## Ga2Hf5Sb (space group Fmmm, No. 69), point defect Hf_i (q = 0), 32-atom cell, μi = μi(pure element)
N12 results
remark: doubtful: it includes the strain energy of another functional's geometry
formation energy: 3.27 eV

## CaLa2Mg (space group P4mm, No. 99)
DFT (PBEsol) results
elastic constant C13: 20.93 GPa
elastic constant C33: 33.53 GPa
elastic constant C44: 25.10 GPa
Poisson's ratio (Hill average): 0.239
longitudinal speed of sound in a polycrystal: 3.283 km/s
transverse speed of sound in a polycrystal: 1.923 km/s